First-principles data

At the DFT-PBEsol level, a (001)-oriented surface of BaNi$_2$As$_2$ (space group C2/m) (3.9 Å film) shows a surface energy of 0.8 J/m2.
Experimentally, Zr (α (hcp), P63/mmc) has a mean surface energy of 1.9 J/m². According to MS2, a (001)-oriented surface of zirconium (space group Fm-3m) (4.5 Å film) (remark: doubtful: it includes the strain energy of another functional's geometry) has a surface energy of 1.5 J/m2.
According to DFT-PBEsol, a (010)-oriented surface of GaAlO$_3$ (space group Cc) (11.2 Å film) has a surface energy of 1.1 J/m2.
According to PET-MAD-S 1.6 (machine-learned potential), a (100)-oriented surface of B-type scandium sesquioxide (space group C2/m) (10.8 Å film) has a surface energy of 1.4 J/m2.
According to DFT-PBE, a (100)-oriented surface of TiMo$_2$RuN$_2$ (space group Imm2) (4.2 Å film) (remark: doubtful: it includes the strain energy of another functional's geometry) has a surface energy of 1.7 J/m2.
At the DFT-r2SCAN level, a (100)-oriented surface of chromium monoarsenide (space group Pnma) (5.6 Å film) (remark: doubtful: it includes the strain energy of another functional's geometry) shows a surface energy of 1.4 J/m2.
At the DFT-PBEsol level, a (100)-oriented surface of NiPdSi$_2$ (space group Pmn2$_1$) (5.1 Å film) shows a surface energy of 1.7 J/m2.
At the MACE-MPA-0 (machine-learned potential) level, a (110)-oriented surface of fluorite-type nickel disilicide (9.5 Å film) shows a surface energy of 1.2 J/m2.
At the DFT-PBE level, a (101)-oriented surface of Mo$_2$Co (space group I4/mcm) (7.4 Å film) (remark: doubtful: it includes the strain energy of another functional's geometry) shows a surface energy of 3.0 J/m2.
According to DFT-PBEsol, a (100)-oriented surface of Ga$_3$NSb$_2$ (space group I-4m2) (7.8 Å film) has a surface energy of 0.2 J/m2.
According to r²SCAN+rVV10, a (110)-oriented surface of ordered Ta$_{0.5}$Nb$_{0.5}$C (space group P4/mmm) (6.7 Å film) (remark: doubtful: it includes the strain energy of another functional's geometry) has a surface energy of 1.8 J/m2.
As measured, Mo (bcc, Im-3m) has a mean surface energy of 2.2 J/m². At the CHGNet 0.3.0 (machine-learned potential) level, a (110)-oriented surface of body-centered cubic molybdenum (15.7 Å film) shows a surface energy of 1.9 J/m2.
At the SevenNet-l3i5 (machine-learned potential) level, the (11-20) surface of TiNbN2 (space group P3m1) (8.0 Å film) shows a surface energy of 1.2 J/m2.
At the DFT-PBEsol level, a (110)-oriented surface of Fe$_3$Ni$_2$ (space group C2/m) (3.7 Å film) shows a surface energy of 2.8 J/m2.
At the WC level, a (010)-oriented surface of TiNiGe (space group Pnma) (7.4 Å film) (remark: doubtful: it includes the strain energy of another functional's geometry) shows a surface energy of 2.4 J/m2.
At the WC level, the (001) surface of C54 TiGe2 (space group Fddd) (11.0 Å film) (remark: doubtful: it includes the strain energy of another functional's geometry) shows a surface energy of 1.8 J/m2.
According to PW91, a (100)-oriented surface of ordered PbS$_{0.8}$Se$_{0.2}$ (space group C2/m) (6.2 Å film) (remark: doubtful: it includes the strain energy of another functional's geometry) has a surface energy of 0.4 J/m2.
Measurements on InP (F-43m) find a surface energy of 0.86 J/m² (single crystal, (110) face, indentation bend fracture). According to PBE+D3, a (10-10)-oriented surface of WZ indium monophosphide (14.4 Å film) has a surface energy of 0.7 J/m2.
At the DFT (LDA) level, the (010) surface of Ca2ZnSn (space group Amm2) (6.5 Å film) (remark: doubtful: it includes the strain energy of another functional's geometry) shows a surface energy of 0.7 J/m2.
According to DFT-PBEsol, the (110) surface of chalcopyrite CdGeP2 (space group I-42d) (6.1 Å film) has a surface energy of 0.7 J/m2.
At the DFT-PBE level, a (010)-oriented Ge3 S1 Se1 Te1 surface (space group Cm) (t_film = 6.0 Å) shows a surface energy of 0.3 J/m2.
At the DFT-PBEsol level, a (11-20)-oriented surface of Mg$_3$STe$_2$ (space group P3m1) (6.5 Å film) shows a surface energy of 0.4 J/m2.
At the DFT-PBE level, the (11-20) surface of InGa3Sb4 (space group R3m) (8.9 Å film) shows a surface energy of 0.4 J/m2.
According to DFT-PBE, a (010)-oriented surface of nickel monosilicide (space group Pmmn) (9.8 Å film) (remark: doubtful: it includes the strain energy of another functional's geometry) has a surface energy of 1.7 J/m2.
At the DFT-PBE level, a (100)-oriented surface of rutile tin(IV) oxide (12.1 Å film) shows a surface energy of 1.1 J/m2.
According to DFT-PBEsol, a (11-20)-oriented surface of ZnGaPS (space group R3m) (3.8 Å film) has a surface energy of 0.6 J/m2.
Experiment gives TiO2 (rutile, P42/mnm) a mean surface energy of 2.2 J/m² (anhydrous surface). At the DFT (LDA) level, the (001) surface of TiO2-II (space group Pbcn) (9.8 Å film) shows a surface energy of 1.5 J/m2.
According to DFT-PBEsol, a (010)-oriented surface of MgIn$_2$Sb (space group Cm) (6.2 Å film) has a surface energy of 0.5 J/m2.
As measured, the (110) surface of GaAs (F-43m) has a surface energy of 0.87 J/m² ((110) face, fracture energy, fracture experiments). According to LDA (VWN), a (110)-oriented surface of ZB gallium monoarsenide (4.0 Å film) (remark: doubtful: it includes the strain energy of another functional's geometry) has a surface energy of 0.7 J/m2.
According to DFT-PBEsol, the (11-20) surface of Na3YCl6 (space group R-3) (3.5 Å film) has a surface energy of 0.2 J/m2.
As measured, Cu (Fm-3m) has a mean surface energy of 1.6 J/m² (solid just below melting point, approximate). At the DFT (LDA) level, the (311) surface of Cu (space group Fm-3m) (10.8 Å film) (remark: doubtful: it includes the strain energy of another functional's geometry) shows a surface energy of 2.1 J/m2.
At the DFT-PBE level, a (100)-oriented surface of tetragonal perovskite strontium hafnium oxide (5.8 Å film) shows a surface energy of 1.0 J/m2.